formula & space group & system & functional & remark & result \\
\hline
diamond cubic Si & Fd-3m & nearest-neighbor V(Si)–Li(i) pair, charge +1, spin 1, about C3v symmetry, nucleus: Si with 3 Si at 2.35 to 2.36 Å, 3.93 Å from the atom with the most spin & PBEsol on HSE06 geometries & - & net unpaired spin inside the atomic Voronoi polyhedron -0.008 electrons \\
diamond (C) & - & nearest-neighbor Si(C)–C(i) pair, charge +1, spin 1/2, about Cs symmetry, nucleus: C with 3 C at 1.52 to 1.53 Å and 1 Si at 1.76 Å, 4.04 Å from the atom with the most spin & r2SCAN on HSE06 geometries & - & net unpaired spin inside the atomic Voronoi polyhedron 0.022 electrons \\
HfO2 & Pca21 & F on O's site next to F on O's site, charge +1, spin 1/2, on the O site with 3 Hf at a mean 2.10 Å and the O site with 3 Hf at a mean 2.10 Å, about C1 symmetry, nucleus: Hf with 7 O at 2.05 to 2.23 Å, 3.34 Å from the atom with the most spin & PBEsol on HSE06 geometries & this charge is never the stable one; the electron may be partly the host's own & net unpaired spin inside the atomic Voronoi polyhedron 0.024 electrons \\
4H-SiC & - & substitutional Cl on the C site adjacent to substitutional vanadium on the Si site, 4H polytype, charge +2, spin 1, on the quasi-cubic site of C and the quasi-cubic site of Si, about C3v symmetry, nucleus: Si with 4 C at 1.84 to 1.91 Å, 3.17 Å from the atom with the most spin, mean of 6 alike & DFT-HSE06 & - & net unpaired spin inside the atomic Voronoi polyhedron 0.004 electrons; net s-electron spin within the atom's projector augmented-wave sphere 0.001 electrons; net p-electron spin within the atom's projector augmented-wave sphere 0.001 electrons \\
Si2N2O & Cmc21 & Bi(Si) center, charge -2, spin 1/2, about C1 symmetry, nucleus: Si with 1 O at 1.63 Å and 3 N at 1.64 to 1.79 Å, 2.95 Å from the atom with the most spin & PBEsol on HSE06 geometries & this charge is never the stable one & net unpaired spin inside the atomic Voronoi polyhedron 0.010 electrons \\
A-type La2O3 & - & nearest-neighbor N(O)–V(La) pair, charge -3, spin 1/2, on the O site with 6 La at a mean 2.73 Å, about C1 symmetry, nucleus: La with 6 O at 2.37 to 2.78 Å and 1 N at 2.42 Å, 2.42 Å from the atom with the most spin & PBEsol on HSE06 geometries & - & net unpaired spin inside the atomic Voronoi polyhedron 0.064 electrons \\
cubic GaP & - & Sb(Ga) center, charge -1, spin 1/2, about C3v symmetry, nucleus: P with 3 Ga at 2.33 to 2.34 Å, 2.99 Å from the atom with the most spin & DD-PBE0 on HSE06 geometries & - & net unpaired spin inside the atomic Voronoi polyhedron 0.123 electrons \\
cubic Y2O3 & - & nearest-neighbor Ca(Y)–Hf(Y) pair, charge -1, spin 1/2, on the Y site with 6 O at a mean 2.28 Å and the Y site with 6 O at a mean 2.28 Å, about C1 symmetry, nucleus: Y with 6 O at 2.24 to 2.38 Å, 3.8 Å from the atom with the most spin & DFT-HSE06 & - & net unpaired spin inside the atomic Voronoi polyhedron 0.147 electrons; net s-electron spin within the atom's projector augmented-wave sphere 0.007 electrons; net p-electron spin within the atom's projector augmented-wave sphere 0.023 electrons; d-projected spin magnetization within the atom's PAW sphere 0.067 electrons; Nf↑ − Nf↓ in the atom's PAW sphere 0.004 electrons \\